Crystal	Symmetry	Method	N_3p(E_F) of Al in states/(eV·Al atom)	N_2p(E_F) of O in states/(eV·O atom)
Mg5Al7O16	P2/m, No. 10	r2SCAN	0.004	0.38